Simulation summary

| Formula | Space group | Method | Result | measured |
|---|---|---|---|---|
| PaGeSb | P4/nmm | DFT-r2SCAN | ρ_calc 9.66 g/cm3; atomization energy per atom 4.69 eV per atom; electronic density of states at the Fermi level N(EF) 0.578 per eV per atom | - |
| Cs2LaF5 | I-4m2 | DFT-r2SCAN | ρ_calc 4.05 g/cm3; atomization energy per atom 4.78 eV per atom | - |
| cubic HgMg3Ca4 | Im-3m, cubic | DFT-r2SCAN | ρ_calc 3.03 g/cm3; decomposition energy (negative if stable) 49 meV per atom; atomization energy per atom 1.93 eV per atom; electronic density of states at the Fermi level N(EF) 0.74 per eV per atom | - |
| monoclinic Rh2Ru2Lu5La | Cm, monoclinic | DFT-r2SCAN | ρ_calc 10.37 g/cm3; decomposition energy (negative if stable) 101 meV per atom; atomization energy per atom 5.46 eV per atom; electronic density of states at the Fermi level N(EF) 0.45 per eV per atom | - |
| Sc2MgFe | P4/mmm | DFT-r2SCAN | ρ_calc 3.51 g/cm3; decomposition energy (negative if stable) 48 meV per atom; atomization energy per atom 3.64 eV per atom; electronic density of states at the Fermi level N(EF) 0.77 per eV per atom | - |
| spinel Co2CuS4 | - | DFT-r2SCAN | ρ_calc 4.91 g/cm3; decomposition energy (negative if stable) -41 meV per atom; atomization energy per atom 4.11 eV per atom; electronic density of states at the Fermi level N(EF) 0.58 per eV per atom | density 4.8 g/cm³ (carrollite) |
| orthorhombic Li2K2SiSe4 | Ibam, orthorhombic | DFT-r2SCAN | ρ_calc 3.15 g/cm3; decomposition energy (negative if stable) -14 meV per atom; atomization energy per atom 3.43 eV per atom | - |
| berlinite-type GaPO4 | - | DFT-r2SCAN | ρ_calc 3.55 g/cm3; decomposition energy (negative if stable) -60 meV per atom; atomization energy per atom 5.24 eV per atom | density 3.57 g/cm³ (α-quartz homeotype, single crystal, 298 K) |
| tetragonal Pd2Mg5Ca3 | P4/mbm, tetragonal | DFT-r2SCAN | ρ_calc 3.08 g/cm3; decomposition energy (negative if stable) 32 meV per atom; atomization energy per atom 2.68 eV per atom; electronic density of states at the Fermi level N(EF) 0.60 per eV per atom | - |
| orthorhombic BaNdO4B | Amm2, orthorhombic | DFT-r2SCAN | ρ_calc 5.53 g/cm3; decomposition energy (negative if stable) 0 meV per atom | - |
| RhSBr | Pmmn | r²SCAN+rVV10 | ρ_calc 5.46 g/cm3; decomposition energy (negative if stable) 27 meV per atom; atomization energy per atom 4.04 eV per atom | - |
| rhombohedral SbI3 | R3c, rhombohedral | r²SCAN+rVV10 | ρ_calc 4.93 g/cm3; atomization energy per atom 2.10 eV per atom | SbI3 (R-3): cohesive energy 1.73 eV per atom (heats of formation); SbI3 (trigonal, R-3): density 4.921 g/cm³ |
| delafossite CoCuO2 | R-3m, rhombohedral | DFT-r2SCAN | ρ_calc 6.56 g/cm3; decomposition energy (negative if stable) -60 meV per atom; atomization energy per atom 4.69 eV per atom | - |
| rhombohedral Al2HfSc2C3O2 | R3m, rhombohedral | DFT-r2SCAN | ρ_calc 5.48 g/cm3; decomposition energy (negative if stable) 48 meV per atom; atomization energy per atom 6.73 eV per atom; electronic density of states at the Fermi level N(EF) 0.05 per eV per atom | - |
| tetragonal Mn2As | P4/nmm, tetragonal | DFT-r2SCAN | ρ_calc 6.52 g/cm3; atomization energy per atom 3.47 eV per atom; electronic density of states at the Fermi level N(EF) 0.42 per eV per atom | - |
| trigonal RaGeTeO6 | P312, trigonal | DFT-r2SCAN | ρ_calc 6.32 g/cm3; decomposition energy (negative if stable) -54 meV per atom; atomization energy per atom 4.67 eV per atom | - |